{"compound": "Mg5 Pd1 Zn4", "space_group": "P4/mmm, #123", "method": "DFT (r2SCAN)", "density of states at the Fermi energy [per eV per atom]": 0.28}
{"compound": "Sb5 Te1 Y6", "space_group": "C2/m, #12", "method": "r2SCAN+rVV10", "density of states at the Fermi energy [per eV per atom]": 0.19}
{"compound": "B2 Fe5 Mn1 W2", "space_group": "P4/mbm, #127", "method": "DFT (r2SCAN)", "density of states at the Fermi energy [per eV per atom]": 0.65}
{"compound": "Ca1 Pt1 Y1", "space_group": "P-62m, #189", "method": "DFT (r2SCAN)", "density of states at the Fermi energy [per eV per atom]": 1.04}